Computed values

Formula	Symmetry	Theory	Result
Al5Cu7Zr	Imm2, #44	r²SCAN	Bader volume averaged over Zr sites 15.3 Å3; Bader volume averaged over Cu sites 15.3 Å3; Bader volume averaged over Al sites 10.8 Å3
CoTeSe	P3m1, #156	r²SCAN+rVV10	Bader volume averaged over Co sites 11.1 Å3; Bader volume averaged over Te sites 26.3 Å3; Bader volume averaged over Se sites 22.8 Å3
La3Zn4Ge4	Immm	r²SCAN	Bader volume averaged over La sites 23.3 Å3; Bader volume averaged over Zn sites 17.4 Å3; Bader volume averaged over Ge sites 23.8 Å3
Al5CuPo8	C2, #5	r²SCAN+rVV10	Bader volume averaged over Cu sites 18.6 Å3; Bader volume averaged over Al sites 11.4 Å3; Bader volume averaged over Po sites 48.2 Å3
IrFe3Nb2	P63/mmc, #194	r²SCAN	Bader volume averaged over Nb sites 14.5 Å3; Bader volume averaged over Fe sites 12.2 Å3; Bader volume averaged over Ir sites 20.0 Å3
IrBiCaO6	P-31c, #163	r²SCAN	Bader volume averaged over Ca sites 11.3 Å3; Bader volume averaged over Bi sites 17.0 Å3; Bader volume averaged over Ir sites 10.5 Å3; Bader volume averaged over O sites 13.4 Å3
Ga2FeZr3Hf3	P-62m, #189	r²SCAN	Bader volume averaged over Hf sites 18.8 Å3; Bader volume averaged over Zr sites 17.0 Å3; Bader volume averaged over Fe sites 20.5 Å3; Bader volume averaged over Ga sites 23.7 Å3
CuNi5Sb2	I4/mmm, #139	r²SCAN	Bader volume averaged over Ni sites 11.6 Å3; Bader volume averaged over Cu sites 11.2 Å3; Bader volume averaged over Sb sites 16.8 Å3